{"formula": "AuSrP (11-20) surface", "sg": "P-6m2, No. 187", "case": "thickness t = 8.5 Å", "xc": "HSE06", "calculated smallest direct gap [eV]": 0.726}